Computed values

V_O defect in the interface region of a-La₂O₃ on a-SiO₂, 0.3 Å into the amorphous SiO2 from interface 1, total charge +2, reaction: H in the O vacancy + H on a nearby anion → the vacancy + H2; DFT (r2SCAN) (remark: one path at one site in one model; the end was held apart, and is no minimum; a doubtful saddle; no saddle lies above both ends; not checked against measurements); activation energy for the reverse reaction, Ea,r 0.00 eV
Si₀.₅Ge₀.₅(001)-2×1 (clean), band of the rock of SiH3 bonded to Si (2 modes per cell) at the reacting site after the step Si2H6(g) → Si2H5* + H* (at the two atoms of one dimer (bare Si and bare Si)), 2.5 nm² cell; DFT (PBEsol) (remark: not checked against measurements; the product may have lower forms; rough, from few k-points); IIR per cell (in-plane, x + y) 130 km/mol
MoCl₅ on mono-F-terminated Si(100)-(2×1), both dimer atoms carrying one F each, coverage 0.85 per nm², intact; ωB97M-V//r2SCAN+rVV10 (remark: not checked against measurements; at best metastable, as a reacted form is lower in r2SCAN+rVV10); electronic adsorption energy ΔE_ads, exothermic negative -0.82 eV
the sublimation Mn2(C9H20N3)2(hmds)2(s) → Mn2(C9H20N3)2(hmds)2(g) (C9H20N3 has SMILES CCN(CC)C(=[N-])N(CC)CC), molecular crystal, space group P-1, 2 formula units per primitive cell; PBE0-D4//rev-vdW-DF2 (remark: the same calculation in rev-vdW-DF2 missed its lab check on differences between like compounds; the crystal's bond lengths may be wrong, to judge by measurements); magnitude of the static lattice energy (vibrations neglected) 159.5 kJ mol⁻¹; approximate solid-to-gas enthalpy change at 298 K (static energy change − 2RT) 154.5 kJ mol⁻¹; dispersion component (D4) of the static energy of sublimation 191.4 kJ mol⁻¹